Compound  Case  Theory  Remark  Initial-state energy relative to an isolated neutral dangling bond, gas-phase H2 and a hole at the valence-band maximum of Si0.25Ge0.75 [eV]  E_TS relative to isolated DB⁰ + H2(g) + h⁺ at the Si0.25Ge0.75 VBM [eV]  Relative energy of the final state (zero = isolated neutral dangling bond + H2 gas + hole at E_V of Si0.25Ge0.75) [eV]
Ge dangling bond, two Ge and one Si backbonds, near the SiO2/Si0.25Ge0.75(001) interface with relaxed Si0.25Ge0.75  0.5 Å into the Si0.25Ge0.75 from interface 2, total charge +1, reaction: Ge-H + H on an anion → bare Ge + H2  HISS  one path at one site in one model; the same calculation in HSE06 missed its lab check  -0.05  0.48  0.25